Q: What does PET-OMAD-S (machine-learned potential) give for the palladium selenide Pd4Se [P-42_1c, #114] (-1% biaxial strain in the (001) plane)?
A: The V/N is 15.3 Å3/atom.

Q: What does PET-OMat-S (machine-learned potential) give for the tungsten nitride W4N3 [I4/mmm, #139]?
A: The V/N is 11.2 Å3/atom.